Calculated properties

crystal, symmetry, case, method, remark, N(E) within ~0.2 eV of EF [states/eV per atom]
CaAg2AlS4, "I-42m, no. 121", -, HSEsol+SOC, "doubtful: the average over energy may be far from the value at the Fermi level itself, and can even change the other way", 0.286
PtCu3, P63/mmc, -, HSE06, -, 0.198
Au5Ag, P4/mmm, -, optPBE-vdW, -, 0.303
Zr3Sn, "Pmmn, no. 59", -, HSEsol, -, 0.639
YMoC2, P63/mmc, -, WC, -, 0.421
Hf4AuGaN2, "P-6m2, no. 187", -, HISS+SOC, -, 0.267
Hf3Ru2Au, "P4/mmm, no. 123", using the Hf3Ru2Cu cell parameters, r²SCAN+rVV10, -, 0.408
rock salt ScN, "Fm-3m, no. 225", biaxially strained by -1.5% in the (110) plane, AM05, -, 0.030